Calculated properties

r2SCAN predicts that the (131) surface of LaNiSn2 (#63) has a r²SCAN adsorption energy of H of -0.191 eV, a *CO adsorption energy ΔE from r2SCAN of -1.71 eV and a r2SCAN adsorption energy of H relative to that of CO of 1.52 eV.
r²SCAN+U+rVV10 predicts that Mn7Sb10O18I8 (P-1) has an enthalpy of formation of -1.43 eV atom⁻¹.
r²SCAN+rVV10, against HSE06's band edges predicts that Al at the Sn position (Al_Sn) in MgSnAsP (#24) has a donor level below the CBM of 1.63 eV, an acceptor CTL w.r.t. VBM of 0.09 eV and a min(E_T − E_V, E_C − E_T) for the deepest defect level of 0.09 eV.
r2SCAN predicts that Hf14Al28C35O (R3) (no spin) has an enthalpy of formation of -0.53 eV atom⁻¹.
r²SCAN+D4 predicts that PrIrCl (P-3m1) has an atomic volume of 26.6 Å^3/atom.
r2SCAN gives the (010) surface of Ba15MgO4F24 (Cm) a surface energy σ of 0.58 J/m^2.
r2SCAN gives Au32C (#221) (spin-restricted) an atomic volume of 17.3 Å^3/atom.
r2SCAN gives the (112) surface of CeRu2CP (#63) a surface energy σ of 1.42 J/m^2.
r²SCAN+rVV10 gives the (110) surface of Hg2CdTe2Se (#36) a surface energy σ of 0.26 J/m^2.
HSE06 predicts that Sr2OS (#129) has a computed electronic band gap of 3.75 eV.
r2SCAN predicts that ZnAu2F8 (#14) has an elongation of the equilibrium crystal shape of 1.01, a flatness of the minimum-surface-energy crystal shape of 1.62, a fraction of the Wulff shape covered by the predominant {hkl} family of 34 %, an area-averaged γ of the equilibrium crystal shape (ECS) of 0.316 J/m^2, an energy of formation for a particle 5 nanometres in size of -1.545 eV atom⁻¹ and a sphericity (Wulff construction) of 0.89.
r2SCAN gives ZnAlPS (R3m) (remark: no self-trapped carrier was found) a stabilisation energy of the self-trapped hole relative to the delocalised hole of 0.00 eV.
r2SCAN predicts that TiFePt2 (#123) has a magnetization M of 0.49 μB/atom.
r²SCANh predicts that perovskite BiInO3 (#33) has a computed E_g (direct) of 4.33 eV, a crystal density of 8.79 g/cm3 and a formation energy with respect to competing phases of 34 meV atom⁻¹.
r²SCAN+rVV10 with the RPA's correction gives a neutral Te-site vacancy (V_Te) in Ga4SnSb2Te (#121) a V_Te formation energy (RPA-corrected) of 3.69 eV.
the study of adsorption in BEEF-vdW (on RPBE's structures) gives the (100) surface of γ′-Cu3Al (slab: large) a σ_BEEF-vdW(ΔE_ads(S)) of 0.16 eV.
r2SCAN gives CaBi2Te4 (R-3m) a bulk modulus B of 22 GPa.
r2SCAN predicts that Ba3Ga2O6 (Ccce) has an atomic volume of 16.1 Å^3/atom.
r2SCAN gives the (10-13) surface of LaTaSi3 (P63/mmc) a surface energy σ of 1.57 J/m^2.
r2SCAN gives YCo2B2 (#139) a magnetization M of 0.00 μB/atom.
r2SCAN predicts that the (101) surface of HfWRe (#74) has a surface energy σ of 3.33 J/m^2.
HSE06 predicts that AgInTeSe (I212121) has a computed E_g (direct) of 0.95 eV and a computed band gap in the presence of spin-orbit coupling of 0.77 eV.
r²SCAN+U, at the ground state's structure gives LaMgAl3O7 (#35) an estimated E_C − E_5d(Ce³⁺) of 0.31 eV.
r²SCAN+rVV10 predicts that G-phase Hf6Co7Al16 has a bulk modulus B of 147 GPa.